When the mean line of the regular Ta atoms inside the electrode in a stack of amorphous Al2O3 between TaN(001) electrodes is calculated with LAK ΔSCF on r2SCAN geometries (remark: one small model of the interface; the stack has a lower, rebuilt form), the Ta 4f XPS binding energy difference (solid vs. Fermi level minus gas-phase TaF5 vs. vacuum level) is -11.68 eV.